AuInCl₄ (No. 166)
functional: PET-OMat-S+D3(BJ) (machine-learned potential)
ΔEf: -0.8 eV per atom

KInBr₂ (No. 164)
functional: PET-OMAD-S (machine-learned potential)
ΔEf: -1.2 eV per atom

Co₄InBi (No. 187)
functional: SCAN
remark: doubtful: it includes the strain energy of another functional's geometry
ΔEf: 0.5 eV per atom

Ru₃Ag (No. 71)
functional: PET-MAD-S 1.6 (machine-learned potential)
ΔEf: 0.6 eV per atom

Pt₃Ni₃P₂ (No. 115)
functional: PBEsol
ΔEf: -0.1 eV per atom

Co3Au (Pm-3m)
functional: AM05
ΔEf: 0.2 eV per atom

Bi2AlGaO6 (R3)
functional: LDA
remark: doubtful: it includes the strain energy of another functional's geometry
ΔEf: -2.0 eV per atom

CuZnO2 (P4mm)
functional: LDA
ΔEf: -0.9 eV per atom

InAl₂Bi₃ (No. 156)
functional: BLYP+D3
ΔEf: -0.1 eV per atom

CuZn₂O₃ (No. 5)
functional: WC
remark: doubtful: it includes the strain energy of another functional's geometry
ΔEf: -1.1 eV per atom

TiAl₃N₄ (No. 215)
functional: SevenNet-l3i5 (machine-learned potential)
ΔEf: -1.3 eV per atom

manganese nickel nitride (Mn₃NiN) (No. 123)
functional: PBEsol
ΔEf: -0.1 eV per atom